Computed values

When the reaction Al(dmap)Cl* → AlCl* + dmap* on Al/Cu-terminated η2-CuAl(001) (axes b < c < a) (dmap: 1-dimethylamino-2-propoxide) is calculated with rev-vdW-DF2 (remark: DFT didn't follow the whole path), the Al-O distance in the transition state (breaking bond) is 2.98 Å, the magnitude of the transition state's imaginary frequency (rigid slab) is 61 cm-1, the net Bader charge on the adsorbate in the transition state is -0.86 e and the zero-point correction to the forward barrier is -0.04 eV.

When the reaction Al(CH3CH(CH2)CH3)(CH3O)* → Al(CH3CH(CH2)CH3)* + CH3O* on Al-terminated D023-ZrAl3(110) is calculated with rev-vdW-DF2, the Al-O distance in the transition state (breaking bond) is 2.13 Å, the magnitude of the transition state's imaginary frequency (rigid slab) is 72 cm-1, the net Bader charge on the adsorbate in the transition state is -0.77 e and the zero-point correction to the forward barrier is -0.02 eV.